Computed values

r²SCAN predicts that a S dopant on a B site (S_B) in AlB2-type ZrB₂ in P6/mmm, hexagonal (1 in 16) has a substitutional energy of 4.19 eV.

HISS gives monoclinic ZrVO₄ in P2/c, monoclinic a calculated electronic gap between occupied and empty levels of 3.635 eV and a largest on-site spin moment of 0.840 μB.

PBEsol gives a neutral Ti vacancy in TiRh2Al in I4/mmm (32-atom cell) an average DOS within approximately ±0.4 eV of the Fermi level of 0.409 states/eV per atom.

sX-LDA gives the (100) surface of RbSrCl2Br in P4/mbm (7.6 Å film) an ionization potential (IP) of 7.57 eV.

PBEsol predicts that a film, in (100) orientation, of Al₂BP₃ (about 7 Å thick (on the ordered crystal's own axes), with Sb for the outermost P) has an E_vac − E_CBM of 4.78 eV.

r²SCAN predicts that monoclinic PdSnSe₄ in P2₁/c, monoclinic has a calculated VBM–CBM gap of 0.00 eV.

r2SCAN+D3(BJ) predicts that a 2D sheet of monoclinic ordered WS₁.₅Te₀.₅ in C2/m, monoclinic (1 layer) has a mean NN distance of 2.454 Å, a distance between the outermost atomic planes of 3.496 Å, an a of 3.260 Å and a lattice parameter b of 5.608 Å.

BEEF-vdW gives the (001) facet of tetragonal Li₂AuSn₂ in I4₁/amd, tetragonal (19.6 Å film) (remark: doubtful: it includes the strain energy of another functional's geometry) an E_surf of 0.93 J/m^2.

PBEsol predicts that a Co dopant on a Ni site (Co_Ni) in tetragonal GdNi₂O₄ in I4₁/a, tetragonal (1 in 8) has an average DOS within approximately ±0.4 eV of the Fermi level of 0.617 states/eV per atom, a spin polarization near the Fermi level of -45.91 %, a total spin magnetic moment of the cell of 33 μB and a largest on-site spin moment of 6.871 μB.

r2SCAN+D3(BJ) gives a 2D sheet of monoclinic NiTa₂S₆ in C2/m, monoclinic (2 layers) a mean NN distance of 2.317 Å, a distance between the outermost atomic planes of 9.402 Å and an average interlayer spacing of 5.898 Å.

PBEsol gives the neutral O vacancy (V_O) in tetragonal CaLa₂InO in P4/mmm, tetragonal (30-atom cell) an average DOS within approximately ±0.4 eV of the Fermi level of 0.688 states/eV per atom.

LDA gives the (100) facet of tetragonal ZrFe₄Si₂ in P4₂/mnm, tetragonal (10.3 Å film) a work function Φ of 4.70 eV.

r²SCAN gives the neutral Ca vacancy (V_Ca) in tetragonal Ca₄Sb₂S in I-42d, tetragonal (28-atom cell, from the pure elements) an energy of formation of 3.32 eV.

r²SCAN predicts that the (11-20) surface of CoPt2Cu in R3m (6.7 Å film) has an average DOS within approximately ±0.2 eV of the Fermi level of 0.695 states/eV per atom, a spin polarization near the Fermi level of -25.59 % and a largest on-site spin moment of 2.210 μB.

HSE06 gives a Mn dopant on an Al site (Mn_Al) (site 1 of 2) in rhombohedral Al₄Zr₂C₅ in R-3m, rhombohedral (1 in 12) (remark: doubtful: it includes the strain energy of another functional's geometry) a substitutional energy of 1.78 eV.

optB88-vdW gives a film, in (110) orientation, of NbRh₂Al (about 8 Å thick, with Cd for the outermost Al) a work function Φ of 4.75 eV.